First-principles data

Compound  Space group  Method  Plasma energy ħω_p [eV]  Root-mean-square Fermi velocity [×10⁵ m/s]  Figure of merit ρ0λ [×10⁻¹⁶ Ω m²]  Lowest plasma frequency ωp [eV]  Highest plasma frequency ωp in any direction [eV]  ρ × λ (best axis) [×10⁻¹⁶ Ω m²]
KCeInSe3  P21/m, #11  r²SCAN+rVV10  1.07  1.08  116  0.12  1.82  40.4